Crystal	System	Method	Remark	Ground-state partial charge on hafnium from Bader analysis [e]	Hf Bader charge variation ΔQ with respect to the perfect lattice [e]
m-HfO<sub>2</sub>	V<sub>O</sub> center, charge 0, on the O site with 4 Hf at 2.14 to 2.25 Å, atom: Hf with 6 O at 2.04 to 2.23 Å, 2.1 Å from the defect	DFT (r2SCAN)	the vacancy's electrons may be shared out unevenly	2.03	-0.62